Calculated properties

InB<sub>3</sub>N<sub>2</sub>P<sub>2</sub> in P2<sub>1</sub>/m, #11 | PET-MAD-S 1.6+D3(BJ) (machine-learned potential) | volume: 14.0 A^3/atom
MoCo in P4/mmm | SevenNet-0 (machine-learned potential) | volume: 12.9 A^3/atom